Relaxed structures from a DFT study of an O vacancy near the interface of HfO2 on GaAs(110)

They can include metastable forms and reference structures, such as a clean host or a free molecule. Learned potentials proposed many of the starting structures, and made any amorphous part.

A periodic cell (As96Ga96H8Hf78O155, charge +1, net moment 1 μB), relaxed in HSE06:
433
Lattice="11.3358 12.0234 0 -11.3358 12.0234 0 -0.0142 0.5917 27.5038" pbc="T T T"
As -4.288 12.137 0.001
As 7.051 12.138 -0.003
Ga -3.126 14.293 0.114
Ga 8.212 14.295 0.105
As -10.088 12.129 0.302
As 1.25 12.13 0.307
As -4.437 16.396 0.287
As 6.902 16.396 0.281
As 1.321 4.039 0.434
Ga -8.507 14.07 0.435
Ga 2.834 14.072 0.437
As 1.327 16.064 0.435
Ga -2.643 10.372 0.478
Ga 8.696 10.374 0.477
Ga -2.827 6.16 0.631
Ga -8.675 10.155 0.573
Ga 2.662 10.155 0.575
Ga -2.831 18.186 0.633
As 1.294 8.078 0.718
As -3.999 8.313 0.656
As 7.336 8.317 0.655
As 1.291 20.104 0.718
Ga 2.629 6.023 0.793
Ga 2.63 18.052 0.797
As -1.521 2.175 2.196
Ga -5.49 12.211 2.203
Ga 5.85 12.213 2.2
As -1.522 14.2 2.196
Ga 0.018 0.226 2.404
As -7.025 10.242 2.376
As 4.313 10.245 2.374
Ga 0.016 12.252 2.405
As -7.041 14.142 2.418
As 4.301 14.143 2.418
Ga -5.678 16.196 2.415
Ga 5.663 16.197 2.412
Ga -0.026 4.083 2.469
As 4.319 6.208 2.5
Ga -5.633 8.24 2.512
Ga 5.701 8.24 2.509
Ga -0.026 16.109 2.462
As 4.322 18.232 2.505
As -1.381 6.136 2.567
As -1.378 10.25 2.555
As -1.384 18.16 2.567
As -1.377 22.271 2.556
Ga -0.085 8.2 2.701
Ga -0.083 20.222 2.705
Ga -2.821 14.183 4.308
Ga 8.52 14.182 4.308
As 1.463 4.154 4.427
Ga -8.464 10.239 4.408
Ga 2.87 10.245 4.402
As -9.903 12.235 4.431
As -4.259 12.197 4.355
As 1.432 12.241 4.429
As 7.082 12.197 4.354
Ga -8.419 14.183 4.449
Ga 2.921 14.187 4.448
As -4.26 16.173 4.425
As 1.465 16.179 4.413
As 7.081 16.173 4.424
Ga -2.859 6.153 4.513
Ga 2.855 6.186 4.482
As -4.227 8.197 4.508
As 7.104 8.197 4.506
Ga -2.839 10.224 4.509
Ga 8.498 10.221 4.51
Ga -2.864 18.178 4.512
Ga 2.861 18.209 4.491
As 1.472 8.213 4.551
As 1.472 20.232 4.558
As -1.402 2.179 6.348
As -1.409 14.209 6.344
Ga 0.032 4.171 6.428
As -7.08 10.205 6.439
As 4.255 10.214 6.431
Ga -5.649 12.196 6.378
Ga 5.693 12.201 6.376
Ga 0.031 16.2 6.404
Ga 0.026 0.183 6.46
As -1.392 6.179 6.476
As 4.276 6.182 6.481
Ga -5.659 8.201 6.491
Ga 0.017 8.197 6.523
Ga 5.668 8.206 6.485
As -1.389 10.205 6.49
Ga 0.022 12.218 6.455
As -7.067 14.19 6.483
As 4.275 14.194 6.482
Ga -5.657 16.19 6.451
Ga 5.687 16.193 6.452
As -1.399 18.204 6.473
As 4.281 18.206 6.495
Ga 0.021 20.214 6.536
As -1.388 22.221 6.494
As 1.455 4.181 8.436
Ga 2.834 10.223 8.443
As -4.222 12.188 8.372
As 7.122 12.188 8.371
Ga -2.822 14.208 8.359
Ga 8.522 14.207 8.361
As 1.457 16.216 8.396
Ga -2.82 6.183 8.471
Ga 2.858 6.188 8.482
As -4.23 8.202 8.49
As 1.45 8.19 8.503
As 7.095 8.206 8.483
Ga -8.489 10.2 8.462
Ga -2.792 10.193 8.502
Ga 8.546 10.187 8.507
As -9.925 12.191 8.504
As 1.406 12.217 8.498
Ga -8.494 14.179 8.483
Ga 2.85 14.197 8.482
As -4.247 16.204 8.458
As 7.097 16.203 8.461
Ga -2.828 18.211 8.469
Ga 2.874 18.214 8.511
As 1.447 20.204 8.525
Ga 5.683 12.201 10.345
As -1.356 2.195 10.352
Ga 0.058 4.191 10.44
Ga -5.655 12.183 10.352
As -1.379 14.245 10.352
Ga -5.705 16.193 10.447
Ga 0.057 16.231 10.38
As -1.387 6.175 10.467
As 4.271 6.208 10.489
Ga -5.654 8.217 10.489
Ga 0.048 8.16 10.509
Ga 5.65 8.243 10.466
As -7.114 10.202 10.487
As -1.342 10.175 10.511
As 4.207 10.231 10.462
Ga 0.012 12.228 10.546
As -7.093 14.172 10.491
As 4.251 14.189 10.496
Ga 5.646 16.209 10.456
As -1.42 18.2 10.472
As 4.271 18.234 10.542
Ga 0.049 20.163 10.543
As -1.355 22.173 10.529
Ga 0.019 24.215 10.554
As -4.049 12.187 12.216
As 7.279 12.178 12.221
Ga -2.861 14.319 12.276
Ga 8.492 14.297 12.258
As 1.527 16.2 12.339
As 1.532 4.162 12.44
Ga -2.881 6.187 12.4
Ga -2.968 18.239 12.381
As 1.465 8.138 12.53
As -4.265 8.207 12.506
As 6.982 8.218 12.501
Ga -2.753 10.122 12.506
Ga 8.55 10.104 12.519
Ga -8.59 10.197 12.498
Ga 2.737 10.237 12.467
As -4.348 16.234 12.476
As 7.049 16.223 12.464
Ga 2.951 6.158 12.561
As -9.962 12.221 12.641
As 1.361 12.25 12.637
Ga -8.412 14.137 12.589
Ga 2.914 14.164 12.589
As 1.454 20.134 12.581
Ga 2.977 18.168 12.667
Ga -5.648 12.084 13.942
Ga 5.672 12.106 13.943
As -1.295 2.346 14.21
As -1.318 14.369 14.21
Ga -0.003 16.525 14.161
Ga 0.114 4.433 14.391
Ga -0.103 8.245 14.398
As -7.172 10.223 14.415
As 4.113 10.262 14.413
As -1.666 18.264 14.418
Ga -0.156 20.22 14.429
As -1.537 6.23 14.466
Ga -5.679 8.244 14.537
Ga 5.543 8.259 14.53
Ga 5.699 16.181 14.541
Ga -0.193 12.246 14.633
Ga 11.136 12.218 14.614
As -7.002 14.061 14.579
As 4.345 14.089 14.575
Ga -5.708 16.175 14.563
As 4.132 6.184 14.726
As -1.516 10.203 14.686
As -1.545 22.217 14.683
As 4.306 18.204 14.769
H -2.348 14.418 15.318
H 9.006 14.403 15.317
O 1.153 17.083 15.448
O -4.855 11.672 15.612
O 6.46 11.669 15.612
H 6.477 8.393 15.779
H -4.745 8.475 15.772
O -4.357 16.165 15.97
O 7.03 16.152 15.963
O 0.485 8.059 16.298
O 0.392 20.048 16.325
O 0.091 0.711 16.498
O 0.086 12.765 16.518
Hf -6.96 11.924 16.621
Hf 4.364 11.946 16.629
Hf -2.995 5.617 16.731
Hf -3.028 17.64 16.733
Hf 1.674 6.375 16.768
Hf 1.562 18.287 16.84
O -2.663 7.909 17.208
O -2.705 19.925 17.205
O -2.258 3.823 17.298
Hf -1.087 9.079 17.33
O -2.299 15.844 17.305
Hf -1.119 21.091 17.33
O -4.785 6.296 17.446
Hf -4.1 11.616 17.396
Hf 7.227 11.619 17.392
O -4.838 18.316 17.439
O 2.889 4.886 17.524
O -8.598 10.759 17.48
O 2.738 10.767 17.5
O -8.252 13.213 17.468
O -5.476 13.227 17.467
O 3.075 13.23 17.477
O 5.858 13.224 17.475
Hf -0.94 2.321 17.589
Hf -4.404 14.889 17.63
Hf 6.922 14.898 17.624
O 3.235 19.52 17.636
O 3.156 7.456 17.68
O -2.809 13.345 17.691
O 8.532 13.338 17.673
Hf -0.948 14.366 17.651
O 2.893 16.956 17.717
O -5.962 10.525 17.789
O 5.364 10.525 17.79
O -2.349 10.661 17.814
O 8.972 10.663 17.818
O 0.306 5.61 17.886
O -6.25 15.822 17.883
O 5.092 15.813 17.855
Hf 4.64 5.899 18.039
Hf 4.643 17.975 18.003
Hf -10.037 12.195 18.053
Hf 1.295 12.212 18.07
O 0.234 17.578 18.066
O 1.083 2.478 18.167
O 1.075 14.502 18.212
Hf -8.145 15.043 18.354
Hf 3.204 15.062 18.391
Hf -7.634 9.301 18.483
Hf 3.708 9.323 18.508
O -2.573 5.961 18.716
O 0.061 10.42 18.676
O -2.631 17.989 18.729
O 0.053 22.469 18.676
Hf -3.897 7.573 18.922
Hf -3.937 19.599 18.919
O -0.677 7.921 19.031
O -0.515 0.973 19.109
O -0.523 12.967 19.127
O -0.721 19.984 19.056
O -6.051 7.766 19.219
O 5.243 7.754 19.209
O -4.072 11.798 19.492
O 7.268 11.803 19.495
O -0.883 3.523 19.644
Hf -0.73 5.876 19.566
Hf -2.003 11.703 19.609
Hf 9.341 11.727 19.589
Hf -0.802 17.98 19.647
O -4.19 15.247 19.664
O 7.169 15.261 19.653
O -0.93 15.49 19.673
O 2.156 9.092 19.874
O -3.658 9.284 19.866
O 7.649 9.275 19.869
O 2.146 21.112 19.863
O 2.233 3.807 19.992
O -9.402 12.727 19.97
O 1.933 12.722 19.992
O -7.019 14.184 20.034
O 4.342 14.185 20.047
O -6.455 17.267 19.99
O 4.919 17.266 19.976
O 2.247 15.785 20.055
O -7.136 10.37 20.22
O 4.208 10.371 20.22
Hf 0.726 2.429 20.413
Hf 0.158 9.137 20.369
Hf 0.714 14.452 20.441
Hf 0.156 21.197 20.374
Hf -5.06 10.484 20.644
Hf 6.284 10.501 20.656
O -4.084 6.82 20.808
O -4.106 18.844 20.815
Hf -2.54 3.429 20.915
Hf -2.567 15.425 20.934
O 0.673 6.383 20.994
O -2.392 13.281 20.98
O 8.959 13.308 20.953
Hf -5.821 15.475 20.971
Hf 5.536 15.494 20.964
O 0.661 18.41 21.045
O -1.206 10.594 21.079
O -1.219 22.641 21.077
O -1.908 5.324 21.181
Hf -7.847 12.615 21.237
O -1.946 17.319 21.222
Hf 5.262 18.837 21.247
Hf 5.25 6.818 21.269
Hf 3.488 12.639 21.253
O 3.291 19.098 21.44
O 3.283 7.081 21.457
Hf 2.268 5.175 21.553
O -5.913 12.118 21.599
O 5.418 12.121 21.617
Hf 2.264 17.198 21.564
O -1.284 8.056 21.69
O -1.284 20.086 21.678
Hf 3.117 21.192 21.745
Hf 3.115 9.178 21.759
O -6.05 8.834 21.872
O 5.283 8.835 21.879
O 0.168 1.302 22.064
O 0.916 3.695 22.091
O 0.162 13.324 22.091
O 0.895 15.727 22.117
O -4.128 16.362 22.116
O 7.24 16.37 22.098
O 1.138 8.915 22.229
O -7.237 16.302 22.238
O 4.113 16.312 22.24
O 1.135 20.948 22.227
O -3.812 10.852 22.334
O 7.527 10.861 22.339
Hf -3.144 6.276 22.559
O -8.284 11.069 22.56
O 3.055 11.077 22.567
O -8.439 13.892 22.582
O 2.891 13.908 22.597
Hf -3.175 18.288 22.579
Hf -2.136 9.587 22.744
O -5.415 14.346 22.705
O 5.933 14.358 22.707
Hf -2.141 21.61 22.741
O -2.01 3.008 22.836
Hf -1.666 12.936 22.879
Hf 9.674 12.937 22.853
O -2.027 15.024 22.857
Hf 0.192 7.253 23.061
Hf 0.192 19.278 23.062
O -5.459 6.518 23.167
O -5.468 18.54 23.179
O -3.59 8.272 23.323
O -3.598 20.298 23.325
O 1.765 5.898 23.367
Hf -5.081 12.277 23.396
Hf 6.258 12.288 23.407
O 1.777 17.93 23.38
O -1.344 6.052 23.604
O -1.361 18.09 23.614
Hf 0.958 2.413 23.731
Hf 0.953 14.447 23.75
O -1.308 11.154 23.8
O -1.308 23.181 23.787
Hf -5.529 8.654 23.904
Hf 5.803 8.66 23.915
O -7.807 8.844 23.942
O 3.531 8.848 23.948
O -3.433 13.168 24.041
O 7.917 13.177 24.026
Hf -7.116 15.066 23.963
Hf 4.227 15.079 23.963
Hf -3.743 15.213 24.017
Hf 7.604 15.221 23.997
O -1.082 8.602 24.182
O -1.086 20.633 24.18
O -5.801 10.61 24.292
O 5.54 10.615 24.3
O -3.518 5.333 24.462
O -6.745 12.98 24.481
O 4.594 12.989 24.483
O -3.535 17.353 24.478
O -0.614 1.454 24.593
Hf -7.919 11.383 24.554
Hf 3.42 11.389 24.561
O -0.616 13.478 24.617
O -9.618 12.441 24.661
O 1.72 12.441 24.673
O 2.421 3.224 24.828
O 4.001 5.048 24.777
O 2.426 15.256 24.836
O 4.01 17.076 24.786
O 0.183 4.236 24.888
O 0.181 16.266 24.896
O -5.423 15.566 25.013
O 5.928 15.573 25.003
O 0.882 7.283 25.159
Hf -5.528 17.71 25.201
Hf 5.824 17.714 25.185
O 0.877 19.312 25.163
Hf 2.025 5.258 25.28
O 0.952 9.876 25.337
Hf 2.032 17.286 25.288
O 0.951 21.903 25.334
Hf -1.521 5.096 25.371
Hf -0.029 11.675 25.404
Hf -1.525 17.123 25.375
Hf -0.034 23.7 25.392
O -5.637 7.629 25.551
O 5.694 7.628 25.557
Hf 2.543 8.546 25.675
Hf 2.543 20.57 25.67
O -2.522 3.385 25.778
O -2.527 15.409 25.785
Hf -0.606 8.579 26.087
Hf -0.607 20.605 26.085
O -7.925 10.321 26.308
O 3.413 10.321 26.311
O 3.106 6.773 26.415
O 3.105 18.803 26.418
O -1.598 6.787 26.565
O -1.328 10.433 26.599
O -1.602 18.813 26.567
O -1.331 22.461 26.593
H -7.455 14.641 26.787
H 3.886 14.638 26.789
H -4.915 8.85 26.966
H 6.42 8.854 26.966

A periodic cell (As96Ga96H8Hf78O155), relaxed in HSE06:
433
Lattice="11.3358 12.0234 0 -11.3358 12.0234 0 -0.0142 0.5917 27.5038" pbc="T T T"
As -4.285 12.137 0.003
As 7.053 12.138 0.005
Ga -3.125 14.295 0.109
Ga 8.213 14.296 0.109
As -10.089 12.129 0.303
As 1.252 12.129 0.306
As -4.438 16.396 0.284
As 6.903 16.397 0.284
As 1.322 4.04 0.439
Ga -8.507 14.071 0.438
Ga 2.837 14.07 0.439
As 1.331 16.063 0.436
Ga -2.639 10.372 0.48
Ga 8.697 10.372 0.48
Ga -2.824 6.16 0.635
Ga -8.676 10.154 0.573
Ga 2.664 10.154 0.575
Ga -2.83 18.184 0.631
As 1.294 8.079 0.719
As -3.996 8.313 0.656
As 7.337 8.315 0.654
As 1.289 20.103 0.718
Ga 2.63 6.025 0.794
Ga 2.631 18.052 0.797
As -1.52 2.177 2.204
Ga -5.488 12.212 2.204
Ga 5.854 12.213 2.209
As -1.52 14.2 2.195
Ga 0.019 0.228 2.407
As -7.024 10.243 2.374
As 4.315 10.245 2.376
Ga 0.02 12.252 2.406
As -7.039 14.143 2.42
As 4.304 14.144 2.422
Ga -5.676 16.196 2.414
Ga 5.667 16.198 2.417
Ga -0.022 4.083 2.477
As 4.32 6.208 2.503
Ga -5.631 8.24 2.512
Ga 5.702 8.24 2.511
Ga -0.023 16.108 2.463
As 4.324 18.233 2.505
As -1.378 6.137 2.571
As -1.375 10.25 2.558
As -1.382 18.16 2.566
As -1.376 22.272 2.558
Ga -0.08 8.201 2.706
Ga -0.081 20.222 2.706
Ga -2.817 14.183 4.308
Ga 8.525 14.184 4.323
As 1.464 4.154 4.436
Ga -8.462 10.242 4.409
Ga 2.875 10.245 4.409
As -9.903 12.237 4.433
As -4.256 12.197 4.356
As 1.435 12.24 4.431
As 7.086 12.198 4.363
As -4.258 16.173 4.424
As 1.468 16.179 4.414
As 7.084 16.175 4.429
Ga -2.854 6.155 4.52
Ga 2.859 6.186 4.49
As -4.225 8.197 4.508
As 7.106 8.197 4.507
Ga -2.835 10.224 4.513
Ga 8.501 10.221 4.515
Ga -8.416 14.185 4.453
Ga 2.925 14.187 4.453
Ga -2.861 18.178 4.512
Ga 2.864 18.21 4.494
As 1.475 8.213 4.558
As 1.474 20.234 4.559
As -1.405 14.209 6.344
As -1.402 2.183 6.365
Ga 0.038 4.173 6.444
As -7.077 10.207 6.438
As 4.259 10.215 6.438
Ga -5.646 12.198 6.382
Ga 5.699 12.201 6.389
Ga 0.034 16.2 6.406
Ga 0.027 0.188 6.465
As -1.389 6.181 6.483
As 4.278 6.183 6.489
Ga -5.655 8.203 6.493
Ga 0.023 8.197 6.536
Ga 5.672 8.205 6.49
As -1.385 10.204 6.495
Ga 0.026 12.216 6.459
As -7.065 14.192 6.487
As 4.279 14.195 6.486
Ga -5.653 16.191 6.453
Ga 5.693 16.193 6.46
As -1.395 18.205 6.473
As 4.285 18.207 6.497
Ga 0.023 20.216 6.538
As -1.386 22.223 6.498
As -4.218 12.188 8.373
As 7.127 12.191 8.384
Ga -2.819 14.208 8.36
Ga 8.531 14.21 8.393
As 1.463 16.215 8.396
As 1.451 4.186 8.455
Ga -2.81 6.184 8.486
Ga 2.862 6.186 8.498
As -4.227 8.201 8.488
As 1.454 8.191 8.518
As 7.097 8.207 8.487
Ga -8.491 10.208 8.46
Ga -2.788 10.191 8.509
Ga 2.843 10.221 8.457
Ga 8.549 10.189 8.515
As -9.924 12.199 8.504
As 1.411 12.212 8.5
Ga -8.492 14.189 8.49
Ga 2.853 14.192 8.487
As -4.242 16.205 8.457
As 7.101 16.205 8.467
Ga -2.825 18.213 8.469
Ga 2.878 18.215 8.515
As 1.451 20.206 8.525
As -1.369 14.24 10.347
As -1.35 2.208 10.384
Ga -5.656 12.19 10.353
Ga 5.7 12.206 10.37
Ga -5.705 16.197 10.446
Ga 0.061 16.229 10.379
Ga 0.076 4.199 10.483
As -1.393 6.172 10.482
As 4.269 6.209 10.509
Ga 0.054 8.146 10.533
Ga -5.657 8.225 10.485
Ga 5.648 8.242 10.472
As -7.114 10.207 10.479
As -1.337 10.167 10.517
As 4.214 10.235 10.48
As -7.093 14.179 10.496
As 4.252 14.186 10.499
Ga 5.652 16.203 10.466
As -1.412 18.202 10.467
As 4.277 18.232 10.541
Ga 0.051 20.169 10.542
As -1.348 22.182 10.532
Ga 0.016 12.219 10.55
Ga 0.025 24.227 10.56
As -4.045 12.185 12.212
As 7.309 12.208 12.242
Ga -2.854 14.314 12.268
Ga 8.551 14.328 12.342
As 1.529 16.198 12.339
Ga -2.885 6.196 12.43
Ga -2.962 18.242 12.374
As 1.481 4.165 12.504
As -4.276 8.209 12.492
As 6.999 8.226 12.494
Ga -2.757 10.117 12.51
Ga 8.556 10.117 12.525
Ga -8.585 10.204 12.492
Ga 2.73 10.216 12.486
As -4.332 16.23 12.464
As 7.051 16.224 12.466
Ga 2.945 6.123 12.594
As 1.459 8.119 12.562
As -9.946 12.226 12.633
As 1.364 12.241 12.641
Ga -8.429 14.176 12.59
Ga 2.913 14.158 12.592
As 1.46 20.137 12.575
Ga 2.977 18.169 12.662
Ga -5.65 12.09 13.935
Ga 5.676 12.104 13.939
As -1.316 14.366 14.206
Ga -0.006 16.525 14.157
As -1.201 2.442 14.275
Ga -0.16 8.189 14.409
As -7.172 10.226 14.412
As 4.132 10.252 14.412
As -1.661 18.271 14.412
Ga -0.151 20.229 14.423
As -1.554 6.172 14.45
Ga -5.68 8.247 14.526
Ga 5.574 8.247 14.53
Ga 5.695 16.184 14.533
Ga -0.2 12.236 14.629
Ga 11.132 12.261 14.588
As -6.994 14.064 14.57
As 4.345 14.087 14.576
Ga -5.688 16.175 14.55
Ga 0.381 4.568 14.698
As 4.188 6.175 14.743
As -1.523 10.197 14.688
As -1.525 22.234 14.678
As 4.3 18.208 14.765
H -2.355 14.418 15.307
H 9.081 14.313 15.371
O 1.148 17.076 15.449
O -4.857 11.678 15.608
O 6.458 11.67 15.612
H 6.518 8.419 15.767
H -4.745 8.473 15.761
O -4.341 16.158 15.965
O 7.019 16.156 15.963
O 0.447 8.022 16.314
O 0.397 20.048 16.321
O 0.094 0.703 16.501
O 0.085 12.763 16.515
Hf -6.963 11.931 16.615
Hf 4.367 11.942 16.627
Hf -3.002 5.616 16.72
Hf -3.022 17.638 16.726
Hf 1.608 6.3 16.779
Hf 1.567 18.288 16.831
O -2.676 7.918 17.219
O -2.696 19.925 17.203
O -2.288 3.82 17.324
Hf -1.091 9.069 17.327
O -2.288 15.845 17.302
Hf -1.117 21.095 17.323
O -4.795 6.306 17.441
Hf -4.102 11.614 17.391
Hf 7.227 11.619 17.39
O -4.828 18.316 17.433
O -8.6 10.762 17.478
O 2.733 10.765 17.49
O -8.253 13.218 17.467
O -5.477 13.223 17.469
O 3.077 13.228 17.478
O 5.86 13.225 17.474
Hf -0.936 2.328 17.552
O 2.877 4.891 17.579
O 3.18 7.462 17.64
Hf -0.949 14.362 17.643
Hf -4.412 14.89 17.624
Hf 6.931 14.899 17.624
O 3.235 19.522 17.636
O -2.809 13.344 17.69
O 8.534 13.333 17.675
O 2.895 16.953 17.709
O -5.965 10.523 17.784
O 5.363 10.523 17.791
O -2.352 10.663 17.817
O 8.969 10.659 17.816
O 0.278 5.582 17.95
O -6.253 15.817 17.867
O 5.095 15.815 17.864
Hf 4.628 5.92 18.008
Hf 4.642 17.975 18.004
Hf -10.038 12.203 18.051
Hf 1.296 12.21 18.065
O 0.245 17.585 18.069
O 1.081 2.481 18.175
O 1.076 14.501 18.209
Hf -8.143 15.045 18.362
Hf 3.207 15.061 18.387
Hf -7.635 9.306 18.477
Hf 3.694 9.304 18.485
O -2.589 5.966 18.722
O 0.06 10.424 18.676
O -2.625 17.988 18.725
O 0.047 22.477 18.68
Hf -3.903 7.574 18.919
Hf -3.935 19.594 18.911
O -0.69 7.928 19.043
O -0.521 0.987 19.098
O -0.523 12.97 19.126
O -0.716 19.988 19.054
O -6.058 7.765 19.226
O 5.245 7.75 19.208
O -4.076 11.799 19.491
O 7.27 11.802 19.493
Hf -0.761 5.891 19.601
Hf -2.006 11.705 19.602
Hf 9.345 11.734 19.577
Hf -0.798 17.983 19.643
O -0.891 3.535 19.67
O -4.189 15.251 19.66
O 7.161 15.256 19.661
O -0.928 15.493 19.672
O 2.15 9.079 19.865
O -3.664 9.282 19.875
O 7.642 9.269 19.863
O 2.143 21.116 19.862
O 2.236 3.793 20.011
O -9.406 12.726 19.976
O 1.929 12.718 19.99
O -7.014 14.181 20.039
O 4.336 14.183 20.049
O -6.457 17.263 19.978
O 4.91 17.266 19.983
O 2.247 15.787 20.052
O -7.137 10.37 20.218
O 4.199 10.363 20.212
Hf 0.714 2.434 20.409
Hf 0.155 9.147 20.368
Hf 0.714 14.452 20.434
Hf 0.153 21.205 20.371
Hf -5.062 10.487 20.643
Hf 6.274 10.496 20.639
O -4.09 6.823 20.816
O -4.106 18.84 20.81
Hf -2.549 3.423 20.917
Hf -2.566 15.425 20.928
O 0.664 6.381 21.019
O -2.397 13.285 20.977
O 8.956 13.306 20.955
Hf -5.821 15.482 20.964
Hf 5.529 15.493 20.965
O 0.66 18.409 21.049
O -1.212 10.601 21.08
O -1.226 22.647 21.075
O -1.929 5.321 21.204
Hf -7.852 12.619 21.238
Hf 3.484 12.633 21.248
O -1.946 17.321 21.219
Hf 5.258 18.842 21.245
Hf 5.246 6.813 21.252
O 3.286 19.1 21.445
O 3.28 7.077 21.455
Hf 2.264 5.172 21.556
O -5.918 12.117 21.604
O 5.414 12.117 21.608
Hf 2.264 17.196 21.563
O -1.287 8.058 21.689
Hf 3.115 9.174 21.745
O -1.286 20.088 21.674
Hf 3.114 21.194 21.741
O -6.055 8.838 21.877
O 5.279 8.832 21.872
O 0.165 1.301 22.066
O 0.912 3.695 22.101
O 0.16 13.323 22.086
O 0.897 15.725 22.115
O -4.128 16.36 22.112
O 7.226 16.365 22.108
O 1.136 8.918 22.226
O -7.237 16.302 22.24
O 4.105 16.304 22.245
O 1.131 20.951 22.226
O -3.814 10.855 22.337
O 7.518 10.853 22.335
Hf -3.16 6.274 22.57
O -8.287 11.069 22.56
O 3.052 11.072 22.563
O -8.441 13.892 22.59
O 2.887 13.901 22.597
Hf -3.177 18.288 22.573
Hf -2.141 9.587 22.742
O -5.415 14.346 22.707
O 5.927 14.351 22.708
Hf -2.146 21.612 22.735
O -2.017 3.004 22.841
Hf -1.668 12.935 22.872
Hf 9.673 12.936 22.852
O -2.027 15.024 22.853
Hf 0.19 7.253 23.059
Hf 0.19 19.278 23.057
O -5.464 6.518 23.171
O -5.47 18.538 23.17
O -3.596 8.275 23.329
O -3.599 20.296 23.321
O 1.767 5.899 23.373
Hf -5.083 12.277 23.396
Hf 6.256 12.28 23.397
O 1.774 17.929 23.38
O -1.352 6.06 23.613
O -1.362 18.091 23.61
Hf 0.958 2.412 23.73
Hf 0.953 14.442 23.744
O -1.31 11.155 23.798
O 10.024 11.156 23.788
Hf -5.534 8.654 23.907
Hf 5.801 8.657 23.904
O -7.811 8.848 23.945
O 3.528 8.849 23.946
O -3.433 13.169 24.039
O 7.912 13.17 24.025
Hf -7.117 15.065 23.962
Hf 4.223 15.072 23.964
Hf -3.747 15.212 24.008
Hf 7.598 15.214 23.999
O -1.085 8.606 24.183
O -1.091 20.633 24.177
O -5.802 10.61 24.296
O 5.537 10.611 24.297
O -3.526 5.328 24.47
O -6.746 12.979 24.484
O 4.591 12.981 24.481
O -3.536 17.351 24.472
O -0.615 1.452 24.595
Hf -7.92 11.381 24.552
Hf 3.418 11.382 24.555
O -0.616 13.477 24.613
O -9.62 12.436 24.663
O 1.719 12.437 24.67
O 2.42 3.223 24.831
O 3.999 5.047 24.779
O 2.422 15.252 24.837
O 4.005 17.071 24.788
O 0.18 4.237 24.893
O 0.178 16.266 24.896
O -5.423 15.566 25.011
O 5.922 15.568 25.006
O 0.88 7.285 25.162
Hf -5.528 17.711 25.191
Hf 5.818 17.712 25.187
O 0.874 19.311 25.162
Hf 2.023 5.256 25.281
O 0.952 9.875 25.337
Hf 2.027 17.283 25.285
O 0.947 21.901 25.334
Hf -1.525 5.094 25.373
Hf -0.031 11.674 25.4
Hf -1.529 17.122 25.369
Hf -0.037 23.699 25.391
O -5.642 7.626 25.554
O 5.693 7.628 25.551
Hf 2.543 8.544 25.672
Hf 2.539 20.569 25.67
O -2.525 3.381 25.781
O -2.529 15.409 25.782
Hf -0.606 8.578 26.085
Hf -0.611 20.603 26.08
O -7.928 10.32 26.309
O 3.413 10.319 26.311
O 3.105 6.772 26.416
O 3.102 18.801 26.417
O -1.598 6.786 26.568
O -1.328 10.433 26.599
O -1.603 18.811 26.564
O -1.333 22.46 26.593
H -7.456 14.641 26.79
H 3.888 14.637 26.791
H -4.91 8.848 26.964
H 6.423 8.852 26.963
